DFT results

## Ti₄NbCu₃ [P4/mmm]
DFT-PBEsol results
lowest optical-branch frequency at the BZ center (negative for an imaginary mode): 79.80 cm⁻¹

## TaVMoRu [F4̄3m]
PET-OMat-S (machine-learned potential) results
lowest optical-branch frequency at the BZ center (negative for an imaginary mode): 181.4 cm⁻¹

## Cr3Si [Pm-3n], -2.4% biaxial strain in the (001) plane
DFT-PBEsol results
lowest optical-branch frequency at the BZ center (negative for an imaginary mode): 225.2 cm⁻¹

## ordered Ge₀.₆₂₅Si₀.₃₇₅ [Pm]
DFT-r2SCAN results
lowest optical-branch frequency at the BZ center (negative for an imaginary mode): 67.19 cm⁻¹